Simulation summary

AlB2-type ZrB₂ in P6/mmm
functional: PBEsol
resistivity from phonons at 300 K (in the basal plane): 4.502 μΩ cm
electron-phonon coupling constant λ: 0.114
electrons' mean free path at 300 K: 50.39 nm
observed: resistivity = 9.2 μΩ cm (298 K)